First-principles data

* orthorhombic GeLa6S4 [#63]: r2SCAN+rVV10 number of electrons in occupied 4p states per Ge atom 3.0, occupied Ge 4p band center relative to the Fermi level -1.76 eV, number of electrons in occupied 3p states per S atom 4.4, occupied S 3p band center relative to the Fermi level -4.65 eV
* trigonal Al2Au4Ba3Zn2 [#164]: DFT-r2SCAN number of electrons in occupied 3p states per Al atom 2.2, occupied Al 3p band center relative to the Fermi level -2.97 eV
* orthorhombic AuBrCs2F8 [#71]: DFT-r2SCAN number of electrons in occupied 2p states per F atom 5.5, occupied F 2p band center relative to the valence band maximum -2.93 eV
* orthorhombic Fe2Ge4La3Pd2 [#71]: DFT-r2SCAN number of electrons in occupied 4d states per Pd atom 9.3, occupied Pd 4d band center relative to the Fermi level -3.36 eV, number of electrons in occupied 4s states per Ge atom 1.4, occupied Ge 4s band center relative to the Fermi level -8.76 eV, number of electrons in occupied 4p states per Ge atom 3.1, occupied Ge 4p band center relative to the Fermi level -2.63 eV
* ThRh2Cd [P4/mmm]: DFT-r2SCAN number of electrons in occupied 4d states per Cd atom 9.9, occupied Cd 4d band center relative to the Fermi level -9.74 eV
* Rb6O(AsO4)Cl [F-43m]: r2SCAN+rVV10 number of electrons in occupied 4p states per Rb atom 6.0, occupied Rb 4p band center relative to the valence band maximum -10.78 eV, number of electrons in occupied 4s states per As atom 0.5, occupied As 4s band center relative to the valence band maximum -8.50 eV, number of electrons in occupied 4p states per As atom 1.2, occupied As 4p band center relative to the valence band maximum -5.09 eV
* tetragonal AgSe3 [#139]: DFT-r2SCAN number of electrons in occupied 4d states per Ag atom 9.7, occupied Ag 4d band center relative to the Fermi level -4.04 eV, number of electrons in occupied 4p states per Se atom 4.2, occupied Se 4p band center relative to the Fermi level -3.61 eV
* monoclinic Au2BaSb2 [#11]: r2SCAN+rVV10 number of electrons in occupied 5p states per Sb atom 3.9, occupied Sb 5p band center relative to the Fermi level -3.28 eV
* tetragonal Ca3Ge2 [#127]: DFT-r2SCAN number of electrons in occupied 4s states per Ge atom 1.7, occupied Ge 4s band center relative to the Fermi level -7.92 eV, number of electrons in occupied 4p states per Ge atom 3.9, occupied Ge 4p band center relative to the Fermi level -1.70 eV
* orthorhombic Cu3GaLa2 [#44]: DFT-r2SCAN number of electrons in occupied 5d states per La atom 2.2, occupied La 5d band center relative to the Fermi level -2.12 eV, number of electrons in occupied 4f states per La atom 0.2, occupied La 4f band center relative to the Fermi level -1.63 eV, number of electrons in occupied 3d states per Cu atom 9.7, occupied Cu 3d band center relative to the Fermi level -3.20 eV
* Y2Zn16Al [R3m]: DFT-r2SCAN number of electrons in occupied 4d states per Y atom 3.0, occupied Y 4d band center relative to the Fermi level -2.25 eV, number of electrons in occupied 3d states per Zn atom 10, occupied Zn 3d band center relative to the Fermi level -7.94 eV, number of electrons in occupied 3p states per Al atom 3.5, occupied Al 3p band center relative to the Fermi level -3.84 eV
* rhombohedral Ga12InZn6 [#166]: DFT-r2SCAN number of electrons in occupied 4s states per Ga atom 1.3, occupied Ga 4s band center relative to the Fermi level -5.92 eV, number of electrons in occupied 4p states per Ga atom 2.3, occupied Ga 4p band center relative to the Fermi level -3.95 eV